DFT results

- hexagonal La₂O₃, hafnium–vacancy defect pair (Hf_La–V_O), charge -3, spin 1, on the O site with 4 La at a mean 2.39 Å, about Cs symmetry, nucleus: La with 7 O at 2.39 to 2.82 Å, 6.58 Å from the atom with the most spin: HSE06 (remark: hardly checked against measurements for such a metal; the ground state is unsure; the orbital term is left out, and may be large; the isotropic part lacks core polarization) lanthanum-139 principal hyperfine constant closest to zero 6.05 MHz, principal ¹³⁹La hyperfine coupling of second-largest magnitude 6.71 MHz, largest-magnitude principal value of the ¹³⁹La hyperfine tensor 7.00 MHz